Simulation summary

harmonic transition-state theory on RPBE//rev-vdW-DF2 gives Al(Me-amd)(CH3) dissociation on Cu(111) (Al(Me-amd)(CH3)* → Al(Me-amd)* + CH3*) (Me-amd: N,N'-dimethylacetamidinate) a log10(k_f/s⁻¹) at 200 °C of 5.3, a log10(k_f/s⁻¹) at 300 °C of 6.7, a log10(k_f/s⁻¹) at 400 °C of 7.6 and a log10 of the reverse rate constant in s⁻¹ at 300 °C, per site at unit coverages of 10.9.